DFT results

With r2SCAN, we obtain for interstitial O at the metastable form of the coincidence interface of RuAl(110) with O-terminated α-quartz SiO2(0001) (1 solute per 1.26 nm², 10:6 surface unit cell match, twist angle 0°, SiO2 strain 1.1% and -1%) (remark: not checked against measurements; an idealized interface, with no sites tried inside the SiO2; the partner has distorted; the clean interface may be only metastable; may not be fully relaxed; the host has moments that may be an artifact; the interface was relaxed in a higher electronic state) a segregation energy of the most favorable segregation site, with respect to an interstitial site in bulk RuAl (negative for binding) of -2.76 eV.
With r2SCAN, we obtain for a substitutional Hf impurity at the Nb site (Hf_Nb) in B-niobium pentoxide (C2/c, No. 15) (remark: this charge state isn't settled) a r_min(Hf–O), charge state q = +1 of 1.94 angstrom and a Hf displacement from the ideal lattice site, charge state +1 of 0.19 angstrom.
With r²SCAN ΔSCF on r²SCAN+rVV10 geometries, we obtain for a C atom (bonded to H and 2 C, and to Ru of the surface) of intact adsorbed MgCp2 on 0.25 ML O(hcp)/Ru(0001)-(2×2) (at a coverage of 0.99/nm²) (remark: not checked against measurements; partly dissociated, with a bond stretched by over 18%) a core-level C 1s binding-energy shift (relative to C bonded to H, 2 C and Mg in gaseous MgCp2, after adding the adsorbate-free surface's work function) of -1.30 eV, an initial-state part of the C 1s shift (relative to C bonded to H, 2 C and Mg in gaseous MgCp2, after adding the adsorbate-free surface's work function) of 1.21 eV and a final-state (screening) part of the C 1s shift (relative to C bonded to H, 2 C and Mg in gaseous MgCp2, after adding the adsorbate-free surface's work function) of -2.51 eV.
Calculations on one Xe atom in amorphous SiO2 with one OH group per six Si atoms (Si36O75H6 model) (most stable location in one simulation box, center-to-nearest-atom distance in undisturbed glass: 3.49 Å, shortest contact: Xe···O 3.56 Å) with r²SCAN+rVV10 (remark: not checked against measurements; the glass is a bond-switching model) yield an incorporation energy relative to the isolated gas species (negative if bound) of -0.41 eV and a zero-point energy (ZPE) contribution to the energy of solution of 0.01 eV.
Calculations on the fcc Rh(111) / 4 atomic planes of CsCl-type NiAl(110) / fcc Rh(111) junction (listed from the bottom up, matched at 13:7:13 surface cells, strained by up to 1%, close-packed rows parallel, the two leads twinned) with PBEsol (remark: the same calculation in r2SCAN missed its lab check; an idealized interface) yield an adhesion energy between the NiAl and the upper Rh of 4.34 J m⁻².
With PBE0-D3(BJ)//ωB97X-D3(BJ), we obtain for the gas-phase electron-impact dissociative ionization e + FeOBr → FeBr⁺ + O + 2e (remark: not checked against measurements) a 0 K thermochemical threshold energy of 12.29 eV.
Calculations on an O atom (neighbours Zn at 1.88 Å (which has 4 O), In at 2.07 Å (4 O), In at 2.18 Å (5 O); 3.01 Å from the defect) at an O vacancy holding one H (charge 0; as H on metal; the missing O was bonded to 4 In; nearest metals In at 2.1 Å, In at 2.2 Å, In at 2.6 Å, In at 2.7 Å and Ga at 3.6 Å) in amorphous InGaZnO4 of low density (5.53 g/cm³) with HSE06 on r²SCAN geometries (remark: a learned potential made the glass; this form is never the stable one in HSE06) yield an integrated s spin density within the atom's PAW sphere of 0.003 electrons and a p-projected spin density integrated over the atomic PAW sphere of 0.053 electrons.
Calculations on an In atom (neighbours O at 2.05, 2.12, 2.13, 2.15 and 2.17 Å; nearest metal Zn at 2.91 Å) in amorphous In-Zn mixed oxide with a molar In-to-Zn ratio of 1:2 (no defects, quench #1) with HSE06 ΔSCF on r²SCAN geometries (remark: not checked against measurements; a learned potential made the glass) yield an In 3d BE shift vs. mean In BE of the defect-free film of -0.10 eV.
Calculations on the gas-phase reaction MoFCl5 → MoCl5 + F with r²SCAN-D4//PBE0-D3(BJ) yield a DH_298 (bond dissociation enthalpy) of 316.7 kJ mol⁻¹.
With CCSD(T)//ωB97X-D3(BJ), we obtain for the gas-phase electron-impact dissociative ionization e + CF3OCHF2 → CF3OCF2⁺ + H + 2e (parent molecule: difluoromethyl trifluoromethyl ether) a 0 K thermochemical threshold energy of 12.63 eV.
With LDA on r²SCAN+rVV10 geometries, we obtain for an unsupported (001) thin film of I41/amd anatase TiO2 with a thickness of 6 metal-atom layers ((2×2) surface cell of 57 Å², 6 H2O adsorbed per side) (remark: not checked against measurements; these methods wrongly put other TiO2 phases below rutile) an E_rel (refs. bulk P42/mnm rutile and free H2O, 0 K) of -315.1 meV per cation and an excess energy of the underlying bulk polymorph over bulk rutile (P42/mnm) of -35.8 meV per cation.
With PBEsol on r²SCAN geometries, we obtain for In on Ga's site at the I2 stacking fault on (0001) in GaN (P63mc) (charge 0) (remark: not checked against measurements) a segregation energy at the site closest to the fault plane (negative = bound) of 0.007 eV and a ΔE_seg (most favorable site near the fault, negative = segregation favored) of 0.000 eV.
Calculations on an In atom (bonded to 6 O; 3.58 Å from the defect) at interstitial H (charge -1; as H on metal; nearest metals In at 1.9 Å, In at 2.0 Å, Ga at 2.8 Å, In at 3.0 Å and In at 3.1 Å) in In-Ga-Zn oxide (amorphous, 4:1:1 metal atomic ratio) with r2SCAN (remark: such values missed their lab check, which had only other elements; a learned potential made the glass; usually not the lowest form at this charge) yield an indium-115 quadrupolar coupling C_Q of 79 MHz and an EFG asymmetry parameter η of 0.71.
With r²SCAN-D4//ωB97X-D3(BJ), we obtain for the gas-phase insertion MoCl4 + SiH2 → Mo(SiH2Cl)Cl3 (remark: the same calculation in ωB97M-V missed its lab check on transition metals' reaction enthalpies) an enthalpy change from reactants to products at 298 K of -252.9 kJ mol⁻¹.
With one-shot HSE06 on r²SCAN+rVV10 orbitals and geometries, we obtain for a substrate-free ZrO2 film 8 cation layers thick, cut parallel to the (110) plane of the monoclinic P21/c crystal (H2O uptake: 4 per 39 Å² per face) (remark: this method missed its lab check; some molecules are loosely bound and turn easily; sensitive to the arrangement of H; the k-mesh can miss a band edge) an ionization energy from the bulk VBM averaged over both surfaces of 7.53 eV.
With LAK on r²SCAN geometries, we obtain for an O atom (neighbours Zn at 1.88 Å (which has 4 O), Zn at 2.14 Å (4 O), In at 2.16 Å (6 O), In at 2.23 Å (5 O); 2.4 Å from the defect) at interstitial H (charge -1; as H on metal; nearest metals Zn at 1.8 Å, In at 1.9 Å, In at 2.8 Å, Zn at 3.1 Å and Ga at 3.3 Å) in In-Ga-Zn oxide (amorphous, 3:1:2 metal atomic ratio) (remark: such values missed their lab check; a learned potential made the glass; usually not the lowest form at this charge) a nuclear quadrupole coupling constant C_Q of ¹⁷O of 2.39 MHz and an EFG asymmetry parameter η of 0.46.